Calculated properties

compound	case	theory	remark	base-10 logarithm of the reaction rate in s⁻¹ per unoccupied site, starting from the gaseous reactant at 1 Torr and 25 °C	base-10 logarithm of the reaction rate in s⁻¹ per unoccupied site, starting from the gaseous reactant at 1 Torr and 250 °C	base-10 logarithm of the reaction rate in s⁻¹ per unoccupied site, starting from the gaseous reactant at 1 Torr and 600 °C	base-10 logarithm of the first-order rate constant in s⁻¹ for reaction of the adsorbed reactant at 25 °C	base-10 logarithm of the first-order rate constant in s⁻¹ for reaction of the adsorbed reactant at 250 °C	base-10 logarithm of the first-order rate constant in s⁻¹ for reaction of the adsorbed reactant at 600 °C
α-cristobalite SiO2(101) with 4.9 single silanols per nm²	etch step (*O)3SiF + H2O(g) → (*O)2SiF(OH) + *OH (H2O breaking the Si-O back bond; biaxially strained by -4%), 1.50 nm² cell	transition-state theory on RPBE//r2SCAN+rVV10	r2SCAN+rVV10 missed its lab check on barriers	-26.6	-14.4	-7.8	-21.3	-7.1	0.5